crystal  functional  remark  log10 of the compensating charge density in cm⁻³
GaAs grown in a hydrogen ambient (10^−4 bar, 1000 °C, anion share 0.37) with Zn at a doping level of 10^17 cm⁻³ and given a post-growth anneal at 600 °C  HSE (33% exact exchange) defect energies in mass action  an upper limit  12